We ran ωB97M-V//ωB97X-D3(BJ) on the dissociative attachment process e + CrO2Cl2 → O⁻ + CrOCl2 in the gas phase (remark: not checked against measurements; unsure, as CCSD(T) disagrees; the double hybrid and the other functionals disagree) and found that its thermodynamic threshold energy at 0 K is 1.89 eV.

We ran B2GP-PLYP-D3(BJ)//ωB97X-D3(BJ) on the gas-phase dissociative ionization e⁻ + SiHFClI → SiFClI + H⁺ + 2 e⁻ (remark: not checked against measurements) and found that its thermodynamic threshold energy at 0 K is 17.34 eV.